When Ba2LaPuO6 (P21/c, No. 14) is calculated with DFT (r2SCAN), the electron density-of-states effective mass is 33 m_0, the effective conduction band density of states (300 K) is 4.7e+21 cm^-3, the separation between the lowest conduction band and the next one of the same spin is 0.00 eV, the effective hole mass is 9.9 m_0, the hole DOS effective mass is 8.5 m_0 and the N_v at room temperature is 6.2e+20 cm^-3.

When AgHgTeI (R3m, No. 160) is calculated with hybrid DFT (HSE06), the theoretical smallest valence-to-conduction band separation at the same k-point is 0.68 eV, the theoretical electronic band gap E_g with SOC included is 0.39 eV and the theoretical smallest direct gap including spin–orbit coupling (SOC) is 0.39 eV.

When LaScO2Te (Cmcm) is calculated with DFT (r2SCAN), the hull distance is 86 meV/atom, the cohesive energy is 6.32 eV/atom, the crystal density is 5.78 g/cm³ and the E_form (SOC) is -3.137 eV/atom.

When W5Mo (Cmmm, No. 65) is calculated with DFT (r2SCAN), the elastic constant C11 is 513 GPa, the elastic constant C12 is 227 GPa, the elastic constant C13 is 197 GPa, the elastic constant C22 is 516 GPa, the elastic constant C23 is 194 GPa and the elastic constant C33 is 545 GPa.

When GaSiO3 (P-31m) is calculated with DFT (r2SCAN), the ΔE(VB1–VB2) is 1.29 eV.

When MgCrB4 (I-4m2, No. 119) is calculated with DFT (r2SCAN), the density of states at the Fermi level is 0.21 per eV per atom.

When RbBaMoF6 (P-31c, No. 163) is calculated with r2SCAN+U shifted to the HSE06 gap, the static refractive index n(0) is 1.52, the clamped-ion dielectric permittivity ε(∞) is 2.30, the RI at 589 nm is 1.53, the Δn(λ → ∞) is 0.032, the birefringence at a wavelength of 589 nm is 0.033 and the ν_d is 64.

We ran DFT (r2SCAN) on CaLa2NbO6 (R-3) and found that its d_NN(Nb–O) is 2.05 Å, its d_NN(Ca–O) is 2.30 Å and its d_NN(La–O) is 2.37 Å.

When C21H10BrClMnNO4 (P-1, No. 2) is calculated with r2SCAN+rVV10, the EFG V_zz (Cl) is 34.5 ×10²¹ V/m², the η of the EFG at Cl is 0.15, the unsigned quadrupole coupling constant (QCC) of Cl is 68.2 MHz and the highest ν_NQR(Cl) is 34.2 MHz.

We ran DFT (r2SCAN) on BiVS2 (P-1) and found that its bismuth 6s density of states at the Fermi energy per eV per bismuth atom is 0.030, its bismuth 6p density of states at the Fermi energy per eV per bismuth atom is 0.32, its vanadium 3d density of states at the Fermi energy per eV per vanadium atom is 0.54 and its sulfur 3p density of states at the Fermi energy per eV per sulfur atom is 0.081.

When Au3NbTe2Se2 (Cmm2, No. 35) is calculated with r2SCAN+rVV10, the bandgap pressure coefficient α_P is 65.0 meV/GPa, the theoretical change in band gap per unit volumetric strain is -2.30 eV, the theoretical dE_g^dir/d ln V is 0.25 eV and the bulk modulus is 35.4 GPa.

We ran DFT (r2SCAN) on LaPd2SnP (P4/nmm, No. 129) and found that its ε′(633 nm) is 3.5 and its imaginary dielectric function ε_2(633 nm) is 14.